crystal	symmetry	case	method	result
ReNBr	Pmmn	-	HSE06	calculated band-gap energy 0.0 eV
rhombohedral FeVB2O6	R-3	transition: Curie	HSE06 fit to orders, Monte Carlo	Curie temperature from HSE06 energy mapping 148 K
orthorhombic Sn2Y2Te	Amm2	-	r²SCAN	density 6.41 g/cm3; crystal binding energy relative to isolated atoms 4.43 eV per atom; electronic density of states at the Fermi level N(EF) 0.434 per eV per atom
CsFeO2	P213	-	r2SCAN+U	density 4.84 g/cm3; decomposition energy ΔEd (compound minus competing phases) -106 meV per atom